Calculated properties

According to RPBE, the (100) surface of Zr15WN16 [Im-3m] has an adsorption energy of H by RPBE of -0.78 eV.
At the RPBE level, Al18Ga3Nb5(010) [Cmmm, orthorhombic] (slab: large) shows an adsorption energy of H by RPBE of 0.22 eV, an adsorption energy of N by RPBE of -0.47 eV and an adsorption energy of H less that of N by RPBE of 0.69 eV.
At the RPBE level, tetrapalladium sulfide [P-421c, tetragonal] shows an adsorption energy of H by RPBE of -0.38 eV.
According to RPBE, the (111) surface of LiRhZnGe [F-43m] has an adsorption energy of H by RPBE of -0.03 eV.
At the RPBE level, the (102) surface of Pd6AuAl [I41/amd] shows an adsorption energy of H by RPBE of -0.42 eV, an adsorption energy of OH by RPBE of -0.13 eV and an adsorption energy of H less that of OH by RPBE of -0.29 eV.
At the RPBE level, CoMn5N2(010) [Cmmm, orthorhombic] (slab: large) shows an adsorption energy of H by RPBE of -0.04 eV, an adsorption energy of N by RPBE of -0.57 eV and an adsorption energy of H less that of N by RPBE of 0.52 eV.